DFT results

We ran r²SCAN on an In atom (bonded to 5 O; 3.62 Å from the defect) at an O vacancy (charge +2; the missing O was bonded to 2 In and 1 Zn; nearest metals Zn at 2.2 Å, In at 2.3 Å, In at 2.4 Å, Zn at 2.7 Å and In at 3.0 Å) in non-crystalline In–Ga–Zn oxide with [In]:[Ga]:[Zn] = 3:1:2 (remark: not checked against measurements; a learned potential made the glass; includes a lasting rearrangement of the glass; without the cell's charged background, about 0.2 eV higher per unit of positive charge; with the core hole its sign may differ) and found that its initial-state In 1s binding-energy shift (relative to its element's mean in the defect-free film) is 0.07 eV and its initial-state In 1s binding-energy shift (relative to the same atom without the defect) is 0.23 eV. When an In atom (bonded to 5 O; 3.95 Å from the defect) at an O vacancy holding one H (charge -1; as H on metal; the missing O was bonded to 2 In, 1 Ga and 1 Zn; nearest metals Ga at 2.1 Å, In at 2.1 Å, Zn at 2.5 Å, In at 2.5 Å and In at 3.6 Å) in non-crystalline In–Ga–Zn oxide with [In]:[Ga]:[Zn] = 3:2:1 is calculated with r²SCAN (remark: not checked against measurements; a learned potential made the glass; metals trap two of the electrons, and in HSE06 such forms are almost never as stable as charge +1; includes a lasting rearrangement of the glass; without the cell's charged background, about 0.2 eV higher per unit of positive charge; with the core hole its sign may differ), the initial-state In 1s binding-energy shift (relative to its element's mean in the defect-free film) is 0.17 eV and the initial-state In 1s binding-energy shift (relative to the same atom without the defect) is 0.00 eV. We ran r²SCAN on an In atom (bonded to 6 O; to 5 O without the defect; 2.72 Å from the defect) at an O vacancy holding one H (charge +1; as H on metal; the missing O was bonded to 2 In and 2 Ga; nearest metals Ga at 1.8 Å, Ga at 2.6 Å, In at 2.7 Å, Ga at 3.5 Å and Ga at 3.5 Å) in amorphous In-Ga oxide (In:Ga = 2:1) (remark: not checked against measurements; a learned potential made the glass; includes a lasting rearrangement of the glass; without the cell's charged background, about 0.2 eV higher per unit of positive charge; with the core hole its sign may differ) and found that its initial-state In 1s binding-energy shift (relative to its element's mean in the defect-free film) is 0.45 eV and its initial-state In 1s binding-energy shift (relative to the same atom without the defect) is -0.06 eV. When an In atom (bonded to 5 O; 2.63 Å from the defect) at two interstitial H from a split H2 (charge 0; as one H on metal and a hydroxyl; the metals nearest to either H are Zn at 1.7 Å, In at 2.1 Å, In at 2.6 Å, In at 2.8 Å and In at 2.9 Å) in In-Zn-O in the amorphous phase (In:Zn at. ratio 2:1) is calculated with r²SCAN (remark: not checked against measurements; a learned potential made the glass; with the core hole its sign may differ), the initial-state In 1s binding-energy shift (relative to its element's mean in the defect-free film) is 0.41 eV and the initial-state In 1s binding-energy shift (relative to the same atom without the defect) is 0.46 eV. We ran r²SCAN on an In atom (bonded to 6 O; 3.99 Å from the defect) at an O vacancy (charge +2; the missing O was bonded to 2 In and 1 Zn; nearest metals In at 2.4 Å, Zn at 2.5 Å, In at 2.6 Å, In at 3.3 Å and In at 3.6 Å) in amorphous In-Ga-Zn oxide (In:Ga:Zn = 10:1:1) (remark: not checked against measurements; a learned potential made the glass; the structure isn't a minimum in HSE06; includes a lasting rearrangement of the glass; without the cell's charged background, about 0.2 eV higher per unit of positive charge; with the core hole its sign may differ) and found that its initial-state In 1s binding-energy shift (relative to its element's mean in the defect-free film) is 0.33 eV and its initial-state In 1s binding-energy shift (relative to the same atom without the defect) is 0.12 eV. We ran r²SCAN on an In atom (neighbours O at 2.02, 2.08, 2.23 and 2.24 Å; H at 1.79 Å; nearest metal Ga at 2.89 Å; 1.79 Å from the defect) at an O vacancy holding two H (charge +2; as one H on metal and a hydroxyl; the missing O was bonded to 3 In and 1 Ga; nearest metals In at 2.0 Å, In at 2.2 Å, Ga at 2.4 Å, In at 2.8 Å and In at 3.8 Å) in In-Ga-O in the amorphous phase (In:Ga at. ratio 1:1) (remark: not checked against measurements; a learned potential made the glass; without the cell's charged background, about 0.2 eV higher per unit of positive charge; with the core hole its sign may differ) and found that its initial-state In 1s binding-energy shift (relative to its element's mean in the defect-free film) is 0.47 eV and its initial-state In 1s binding-energy shift (relative to the same atom without the defect) is 0.23 eV. When an In atom (neighbours O at 2.15, 2.17, 2.19, 2.40 and 2.59 Å; H at 1.71 Å; nearest metal Zn at 3.00 Å; 1.71 Å from the defect) at an O vacancy holding one H (charge -1; as H on metal; the missing O was bonded to 1 In and 2 Ga; nearest metals Ga at 1.7 Å, Ga at 1.8 Å, In at 2.4 Å, Zn at 2.8 Å and Zn at 3.2 Å) in amorphous InGaZnO₄ is calculated with r²SCAN (remark: not checked against measurements; a learned potential made the glass; metals trap two of the electrons, and in HSE06 such forms are almost never as stable as charge +1; without the cell's charged background, about 0.2 eV higher per unit of positive charge; with the core hole its sign may differ), the initial-state In 1s binding-energy shift (relative to its element's mean in the defect-free film) is -0.06 eV and the initial-state In 1s binding-energy shift (relative to the same atom without the defect) is -0.09 eV. When an In atom (bonded to 5 O and 1 H; to 6 O without the defect; 1.95 Å from the defect) at an O vacancy holding two H (charge 0; as two H on metals; the missing O was bonded to 3 In; nearest metals In at 1.9 Å, In at 2.3 Å, In at 2.4 Å, Zn at 3.2 Å and Zn at 3.3 Å) in amorphous In-Zn oxide (In:Zn = 1:1) is calculated with r²SCAN (remark: not checked against measurements; a learned potential made the glass; includes a lasting rearrangement of the glass; with the core hole its sign may differ), the initial-state In 1s binding-energy shift (relative to its element's mean in the defect-free film) is 0.04 eV and the initial-state In 1s binding-energy shift (relative to the same atom without the defect) is 0.20 eV. We ran r²SCAN on an In atom (bonded to 5 O; to 6 O without the defect; 2.20 Å from the defect) at an O vacancy (charge 0; the missing O was bonded to 4 In; nearest metals In at 1.5 Å, In at 2.2 Å, In at 2.2 Å, In at 2.5 Å and In at 3.7 Å) in In-Ga-O in the amorphous phase (In:Ga at. ratio 3:1) (remark: not checked against measurements; a learned potential made the glass; with the core hole its sign may differ) and found that its initial-state In 1s binding-energy shift (relative to its element's mean in the defect-free film) is 0.44 eV and its initial-state In 1s binding-energy shift (relative to the same atom without the defect) is 0.50 eV. We ran r²SCAN on an In atom (bonded to 6 O; 3.54 Å from the defect) (the lower in shift of 2 such) at an O vacancy with one H 2.1 Å away (charge -1; as H on metal; the missing O was bonded to 1 In and 3 Zn; the metals nearest to the vacant site are Zn at 1.6 Å, Zn at 1.9 Å, In at 2.0 Å, Zn at 2.7 Å and Zn at 3.3 Å) in non-crystalline In–Ga–Zn oxide with [In]:[Ga]:[Zn] = 3:1:1 (remark: not checked against measurements; a learned potential made the glass; it may ionize in a larger cell; metals trap two of the electrons, and in HSE06 such forms are almost never as stable as charge +1; without the cell's charged background, about 0.2 eV higher per unit of positive charge; with the core hole its sign may differ) and found that its initial-state In 1s binding-energy shift (relative to its element's mean in the defect-free film) is -0.21 eV and its initial-state In 1s binding-energy shift (relative to the same atom without the defect) is -0.18 eV. When an In atom (bonded to 5 O; 3.23 Å from the defect) at an O vacancy with one H 2.9 Å away (charge -1; as H on metal; the missing O was bonded to 3 In and 1 Zn; the metals nearest to the vacant site are In at 1.9 Å, In at 2.1 Å, Zn at 2.2 Å, In at 2.2 Å and In at 3.6 Å) in non-crystalline In–Ga–Zn oxide with [In]:[Ga]:[Zn] = 4:1:1 is calculated with r²SCAN (remark: not checked against measurements; a learned potential made the glass; it may ionize in a larger cell; metals trap two of the electrons, and in HSE06 such forms are almost never as stable as charge +1; without the cell's charged background, about 0.2 eV higher per unit of positive charge; with the core hole its sign may differ), the initial-state In 1s binding-energy shift (relative to its element's mean in the defect-free film) is -0.15 eV and the initial-state In 1s binding-energy shift (relative to the same atom without the defect) is -0.02 eV. When an In atom (neighbours O at 2.13, 2.18, 2.22, 2.40 and 2.44 Å; H at 1.81 Å; nearest metal In at 3.05 Å; 1.81 Å from the defect) at interstitial H (charge -1; as H on metal; nearest metals In at 1.8 Å, In at 2.0 Å, In at 2.9 Å, In at 3.1 Å and In at 3.1 Å) in amorphous In₂O₃ is calculated with r²SCAN (remark: not checked against measurements; a learned potential made the glass; usually not the lowest form at this charge; includes a lasting rearrangement of the glass; without the cell's charged background, about 0.2 eV higher per unit of positive charge; with the core hole its sign may differ), the initial-state In 1s binding-energy shift (relative to its element's mean in the defect-free film) is 0.38 eV and the initial-state In 1s binding-energy shift (relative to the same atom without the defect) is 0.14 eV. We ran r²SCAN on an In atom (bonded to 4 O; to 5 O without the defect; 3.54 Å from the defect) at an O vacancy holding two H (charge +2; as one H on metal and a hydroxyl; the missing O was bonded to 1 In, 1 Ga and 1 Zn; nearest metals Ga at 1.7 Å, In at 2.3 Å, Zn at 2.4 Å, In at 3.3 Å and Zn at 3.4 Å) in non-crystalline In–Ga–Zn oxide with [In]:[Ga]:[Zn] = 2:1:2 (remark: not checked against measurements; a learned potential made the glass; without the cell's charged background, about 0.2 eV higher per unit of positive charge; with the core hole its sign may differ) and found that its initial-state In 1s binding-energy shift (relative to its element's mean in the defect-free film) is 0.92 eV and its initial-state In 1s binding-energy shift (relative to the same atom without the defect) is 0.49 eV. When an In atom (bonded to 6 O; to 5 O without the defect; 3.02 Å from the defect) at interstitial H (charge -1; as a hydroxyl; nearest metals In at 2.6 Å, In at 3.0 Å, In at 3.0 Å, In at 3.3 Å and In at 3.3 Å) in amorphous In-Zn oxide (In:Zn = 5:1) is calculated with r²SCAN (remark: not checked against measurements; a learned potential made the glass; the structure isn't a minimum in HSE06; it may ionize in a larger cell; metals trap two of the electrons, and in HSE06 such forms are almost never as stable as charge +1; includes a lasting rearrangement of the glass; without the cell's charged background, about 0.2 eV higher per unit of positive charge; with the core hole its sign may differ), the initial-state In 1s binding-energy shift (relative to its element's mean in the defect-free film) is -0.05 eV and the initial-state In 1s binding-energy shift (relative to the same atom without the defect) is 0.05 eV. When an In atom (neighbours O at 2.06, 2.07, 2.07, 2.09 and 2.43 Å; nearest metal Ga at 2.94 Å; 2.76 Å from the defect) at interstitial H (charge +1; as a hydroxyl; nearest metals In at 2.5 Å, In at 2.6 Å, In at 2.8 Å, In at 2.9 Å and Ga at 3.1 Å) in non-crystalline In–Ga–Zn oxide with [In]:[Ga]:[Zn] = 2:3:1 is calculated with r²SCAN (remark: not checked against measurements; a learned potential made the glass; without the cell's charged background, about 0.2 eV higher per unit of positive charge; with the core hole its sign may differ), the initial-state In 1s binding-energy shift (relative to its element's mean in the defect-free film) is 0.10 eV and the initial-state In 1s binding-energy shift (relative to the same atom without the defect) is 0.43 eV.